hydroxylated monoclinic HfO2(001), with 7.6 bridging OH per nm², after replacing 5.7 OH per nm² by F (1.05 nm² cell) was studied in r2SCAN+rVV10, where its back-bond scission count per cell equals 0.0. Within r2SCAN-D4/SMD//B3LYP-D4, the reaction of H3PO4 with Si(NH2)3–NHCH3 (model compound for SiCN) that cleaves the Si–N linkage in aqueous solution (3 further explicit waters, etchant at 1 mol/L, associative path) (remark: this method missed its lab check; the change with temperature is unreliable; probably overstates the barrier, as another protonated group would leave first; ωB97M-V's Si-N barriers are far below those from measured etch rates) is found to have a base-10 logarithm of the per-bond Eyring rate in s⁻¹ at 80 °C and an etchant concentration of 1 mol L⁻¹ of 5.6 and a base-10 logarithm of the per-bond Eyring rate in s⁻¹ at 160 °C and an etchant concentration of 1 mol L⁻¹ of 7.1. Within CCSD(T)//ωB97X-D3(BJ), the gas-phase dissociative ionization e⁻ + MgH(OiPr) → MgH + OiPr⁺ (rearranged) + 2 e⁻ (remark: not checked against measurements) is found to have a thermodynamic threshold (T = 0 K) of 10.02 eV. Within RPBE, a homoepitaxial W adatom on W(100) (remark: the same calculation in r2SCAN+rVV10 missed its lab check on barriers; probably depends on the cell's size) is found to have a minimum activation energy for surface diffusion by hopping of 1.935 eV and an exchange-mechanism migration barrier of the adatom at the surface of 2.079 eV. the gas-phase reaction FeCp2 + NH3 → FeCp(NH2) + CpH was studied in ωB97M-V//PBE0-D3(BJ) (remark: not checked against measurements; unsure, as CCSD(T) disagrees), where its 298 K reaction enthalpy equals 157.6 kJ mol⁻¹, its reaction Gibbs energy, ΔrG, at T = 298 K and p = 1 bar equals 124 kJ mol⁻¹, its reaction Gibbs energy, ΔrG, at T = 500 K and p = 1 bar equals 101 kJ mol⁻¹ and its reaction Gibbs energy, ΔrG, at T = 700 K and p = 1 bar equals 79 kJ mol⁻¹. An In atom (bonded to 4 As at 2.62 Å; 8.1 Å into the In0.5Ga0.5As from the interface) in a stack of pseudomorphic In0.5Ga0.5As on InP(001) was studied in PBEsol ΔSCF on HSE06 geometries (remark: atoms' shifts narrowly missed their lab check; one small model of the interface; the alloy is an ordered stand-in), where its In 3d CLS vs. mean BE inside In0.5Ga0.5As equals -0.01 eV, its initial-state In 3d binding-energy shift with respect to the average line position in the In0.5Ga0.5As interior equals -0.01 eV and its In 3d final-state shift vs. the mean BE inside the In0.5Ga0.5As layer equals 0.00 eV. Within B2GP-PLYP-D3(BJ)//ωB97X-D3(BJ), the dissociation of RuCl2Br2 into RuClBr2 and Cl in the gas phase (remark: not checked against measurements) is found to have a 0 K bond dissociation energy of 2.74 eV. The reaction Si-CH3 + NH3 → Si-NH2 + CH4 of one molecule with one Si-CH3 bond in hydrogenated amorphous silicon-carbon alloy (a-SiC:H) with 42 at.% H (model composition Si40C44H60) (at one 1.89 Å bond picked as typical, with the attacked Si bonded to 4 C, and the leaving C to 3 H and 1 Si at angles of 111°, 111° and 112° to the bond) was studied in transition-state theory on r2SCAN+rVV10 (remark: not checked against measurements; the glass is a bond-switching model; may be several orders of magnitude too high; no tunnelling or back reaction), where its log10(k/s⁻¹) at 25 °C, with the molecule already next to the bond equals -26.5 and its log10 of the rate in s⁻¹, normalized per bond, at the equilibrium gas loading for 1 bar and 25 °C equals -43.6.